{"compound": "amorphous SiO2 with a surface Si-CH3 density of 4.1 nm⁻²", "system": "etch step (*O)3Si(CH3) + H2O(g) → (*O)2Si(CH3)(OH) + *OH (H2O breaking the Si-O back bond), Si site with initial Si-O bond lengths of 1.61, 1.64 and 1.66 Å and Si-C of 1.84 Å, cleavage of the 1.66 Å bond, 1.45 nm² surface cell", "method": "r²SCAN+rVV10", "remark": "one patch of a glass that a learned potential made; one site of one small amorphous model; charges from the smooth valence density", "Bader charge QB (reacting Si, TS) [e]": 3.11, "Bader charge QB (reacting H, TS) [e]": 0.67}
{"compound": "β-Si3N4(0001) (NH2: 6.0/nm², NH: 6.0/nm²)", "system": "reaction N-SiH3* + NH2 → N-SiH2* + NH3 (hydrogen abstraction by a radical; following N-H* + SiH3(NiPr2) → N-SiH3* + HNiPr2; the grafted Si is bonded to one NH of the surface), simulation box cross-sectional area: 1.50 nm2", "method": "r²SCAN+rVV10", "remark": "charges from the smooth valence density", "atoms-in-molecules (Bader) charge on the reacting silicon in the activated complex [e]": 2.70, "atoms-in-molecules (Bader) charge on the reacting hydrogen in the activated complex [e]": -0.54, "atoms-in-molecules (Bader) charge on the reacting nitrogen in the activated complex [e]": -0.88}